| Formula | Symmetry | Functional | Result |
|---|---|---|---|
| trigonal chromium diselenide (CrSe2) | P-3m1 | HLE17 | net magnetization 0.76 μ_B/atom |
| TiCuAl6 | P4/mmm | EAM (force field) | bulk modulus K 79 GPa |
| Ge2BO3Br | P321 | GGA-PBEsol | volume per atom 16.4 Å³ per atom |
| orthorhombic YSc3As3S | Amm2 | PET-OMAD-S (machine-learned potential) | volume per atom 20.1 Å³ per atom |